DFT results

With HSE06 on r2SCAN+rVV10 geometries, we obtain for Ca-doped polar orthorhombic Hf0.5Zr0.5O2 (Pca2₁) with Ca on 6.25% of cation sites and charge-compensating vacancies on 3.12% of O sites ((111) film, -2% biaxial strain, Hf15Zr15Ca2O62 SQS cell, homogeneous polarization switching via the tetragonal phase) (remark: not checked against measurements; the tetragonal structure is distorted; the reversed state isn't stable) a barrier to the t-phase of 14.3 meV per formula unit.
With HSE06 on r2SCAN+rVV10 geometries, we obtain for polar orthorhombic (Pca21) ZrO2 with Ga on 9.38% of the cation sites and V on 9.38% of the cation sites (stress-free, one quasi-random Zr26Ga3V3O64 cell, uniform polarization reversal through the tetragonal structure) (remark: not checked against measurements; the polar phase is strongly distorted; the tetragonal structure is distorted; the reversed state isn't stable) a barrier to the t-phase of 12.4 meV per formula unit.
Calculations on Gd-doped polar orthorhombic Hf0.25Zr0.75O2 (Pca2₁) with Gd on 12.5% of cation sites and charge-compensating vacancies on 3.12% of O sites (zero external stress, single Zr21Hf7Gd4O62 SQS cell, concerted ferroelectric switching via tetragonal geometry) with HSE06 on r2SCAN+rVV10 geometries (remark: not checked against measurements; the polar phase is strongly distorted; a more distorted form of the stress-free polar phase is lower; the tetragonal structure is distorted; the reversed state isn't stable) yield a barrier to the t-phase of 5.9 meV per formula unit.